C₂H₅ClZn (Pbca) was studied in r²SCAN+rVV10, where its density equals 2.24 g/cm³.
Y₃Cu₄Ge₂ (P6̄2m) was studied in r²SCAN, where its mean interband ε2 from 800 to 2500 nm equals 17.
Within r²SCAN, Na₃Li₃MgCl₈ (R3̄m) is found to have a quadrupole coupling size (Li) of 0.011 MHz, a highest NQR line (Li) of 0.006 MHz, a field gradient Vzz (Mg) of 0.162 ×10²¹ V/m², a field gradient's asymmetry (Mg) of 0.00, a quadrupole coupling size (Mg) of 0.777 MHz and a highest NQR line (Mg) of 0.233 MHz.
Within r²SCAN+rVV10, Rb₂Li₂P₂Se₆ (C2/m) is found to have a nearest neighbours (P–Se) of 2.19 Å, a nearest neighbours (Li–Se) of 2.59 Å and a nearest neighbours (Rb–Se) of 3.51 Å.
Within r²SCAN, TlAgGa₂Cl₈ (R3̄) is found to have a r2SCAN gap without the coupling of 3.84 eV.
Au3In (Pmmn) was studied in r²SCAN, where its mean Bader charge (Au) equals -0.31 e and its mean Bader charge (In) equals 0.94 e.
Na2TlCdF8 (Pmmm) was studied in r²SCAN, where its net spin moment (with spin-orbit coupling) equals 0.99 μB per formula unit.
Within r²SCAN, PbRhIO₆ (P312) is found to have a quadrupole coupling size (I) of 124 MHz, a highest NQR line (I) of 37.1 MHz, a field gradient Vzz (O) of -13.1 ×10²¹ V/m², a field gradient's asymmetry (O) of 0.95, a quadrupole coupling size (O) of 8.09 MHz and a highest NQR line (O) of 2.16 MHz.
Within r²SCAN, MgPd₅Au₂ (I4/mmm) is found to have an electrons per atom (filled shells, Pd 4d) of 9.4, a band centre from the Fermi level (filled shells, Pd 4d) of -2.33 eV, an electrons per atom (filled shells, Au 5d) of 9.7 and a band centre from the Fermi level (filled shells, Au 5d) of -4.31 eV.
CaPdAs (I4₁md) was studied in r²SCAN, where its interband ε2 (3 eV) equals 8.5 and its interband ε2 (5 eV) equals 6.3.
Within r²SCAN, YAgIn3 (I4mm) is found to have an interband ε2 (3 eV) of 18 and an interband ε2 (5 eV) of 3.8.
Sc₄Ga₂Al₅ (P2/m) was studied in r²SCAN, where its elastic constant (C11) equals 177 GPa, its elastic constant (C12) equals 51.3 GPa, its elastic constant (C13) equals 44.1 GPa, its elastic constant (C22) equals 113 GPa, its elastic constant (C23) equals 66.5 GPa and its elastic constant (C33) equals 168 GPa.